First-principles data

triclinic V3CrSe6 (0 3 -1) surface (P-1), V3CrSe6 termination above V3CrSe6 | r2SCAN | surface energy σ: 0.66 J m-2